{"compound": "melilite-type Be2Pr2GeO7 (100)", "system": "3.8 Å thin film", "method": "DFT (PBEsol)", "remark": "not the ground state", "net magnetization [μ_B/atom]": 0.33}
{"compound": "LaGe", "space_group": "P21/m", "method": "vdW-DF-C09", "density of states within about 0.4 eV of the Fermi energy [states/eV per atom]": 0.788}
{"compound": "B2PAs", "space_group": "I-42d", "method": "r2SCAN meta-GGA", "formation enthalpy [eV per atom]": -0.29}
{"compound": "Ga2AlB2As5", "space_group": "Cm", "system": "(010) surface, 5.6 Å film", "method": "HISS", "ionisation energy [eV]": 5.85}
{"compound": "Hf3Rh2Al3", "space_group": "P-62m", "system": "neutral Hf-on-Rh antisite defect (Hf_{Rh}), 24-site supercell", "method": "r2SCAN meta-GGA", "mean outward displacement of first-shell atoms from the defect site [Å]": 0.077, "maximum host-atom displacement Δr_max [Å]": 0.138}
{"compound": "Nb4VRu", "space_group": "P4/mmm", "system": "substitutional Cu on the Ru site (Cu_{Ru}), 1-in-4 replacement", "method": "SOGGA", "density of states within about 0.4 eV of the Fermi energy [states/eV per atom]": 1.005}
{"compound": "Zn2AlNO2 (100)", "space_group": "Cmc21", "system": "4.7 Å thin film", "method": "DFT (PBEsol)", "conduction band minimum below the vacuum level [eV]": 3.43}
{"compound": "ScInS2", "space_group": "P63/mmc", "system": "substitutional P on the S site (P_{S}), 1-in-16 replacement", "method": "AM05", "remark": "doubtful: the cells may differ in a second way, such as a distortion that only some of them made, so their differences needn't come from the stated change", "calculated widest band gap in the vicinity of the Fermi level [eV]": 0.636, "calculated energy gap between occupied and unoccupied states [eV]": 0.000}
{"compound": "Zr6ZnSb2", "space_group": "P-62m", "method": "DFT-LDA", "density of states within about 0.2 eV of the Fermi energy [states/eV per atom]": 0.672}
{"compound": "BaPd8P2", "space_group": "C2/m", "method": "DFT (PBEsol)", "density of states within about 0.4 eV of the Fermi energy [states/eV per atom]": 0.436, "isotropic shear modulus μ (Hill approximation) [GPa]": 49.45, "E_VRH [GPa]": 133.2, "Hill-averaged Poisson ratio": 0.347, "polycrystalline longitudinal sound velocity [km/s]": 4.640, "transverse wave speed cT in a polycrystalline solid [km/s]": 2.248}
{"compound": "Cu8Sn", "space_group": "I4/mmm", "system": "neutral Sn-on-Cu antisite (next to 10 Cu and 2 Sn), 27-atom cell", "method": "r²SCAN+SOC", "density of states within about 0.4 eV of the Fermi energy [states/eV per atom]": 0.296}
{"compound": "Mg2Cd6S3Se5", "space_group": "Cm", "system": "neutral Se-on-S antisite defect (Se_{S}) (site 3 of 3), 32-site supercell", "method": "HISS", "calculated widest band gap in the vicinity of the Fermi level [eV]": 2.364, "calculated energy gap between occupied and unoccupied states [eV]": 2.364}
{"compound": "RbMgCrF6", "space_group": "P312", "method": "r²SCAN+rVV10", "net magnetization [μ_B/atom]": 0.33}
{"compound": "La3Ir2PtSn3", "space_group": "P31m", "method": "r2SCAN meta-GGA", "lattice constant a [Å]": 7.569, "lattice constant c [Å]": 4.223}
{"compound": "Pd5Cu2Sb", "space_group": "I4/mmm", "method": "r²SCAN+SOC", "density of states within about 0.2 eV of the Fermi energy [states/eV per atom]": 0.416}
{"compound": "Mg2Pb2Se3Te (010)", "space_group": "P1", "system": "4.2 Å thin film", "method": "HISS+SOC", "ionisation energy [eV]": 5.78}